Within PW6B95-D3(BJ)//ωB97X-D3(BJ), the product complex of the gas-phase abstraction Cu(dmap)2 + OH → Cu(CH3N(CH3)CH2C(CH3)O)(dmap) + H2O (singlet; dmap: 1-dimethylamino-2-propoxide) (remark: not checked against measurements) is found to have a H_rel (298 K, separated reactants as zero) of -271.0 kJ mol⁻¹.
The reaction La-O + H2 → La-H + H-O of one molecule with one La-O bond in amorphous La2O3 (mean over 2 typical bonds) was studied in rev-vdW-DF2 on r²SCAN+rVV10 geometries (remark: barely checked against measurements; a learned potential made the glass; probably about 0.2 eV too low, to judge by coupled cluster on molecules; the search is unsure in glasses with a metal; many such bonds gave no path; the molecule may have easier ways to react; at some sites the attacked bond doesn't fully break; the product is barely a minimum; at some sites it includes a lasting rearrangement of the glass), where its transition-state energy relative to the gas-phase molecule and pristine glass equals 0.95 eV.